[r2SCAN+rVV10] α-quartz SiO2(10-10) with 7.6 vicinal silanols per nm², etch step (*O)2Si(OH)2 + H2O(g) → (*O)Si(OH)3 + *OH (H2O breaking the Si-O back bond, with a neighbouring group of the surface as the proton's relay; once the site has reacted with 1 H2O), 1.31 nm² cell: computed gap of the thin slab with its surface states (before the step) = 6.34 eV, computed gap of the thin slab with its surface states (at the transition state) = 5.95 eV, computed gap of the thin slab with its surface states (with the products adsorbed) = 6.00 eV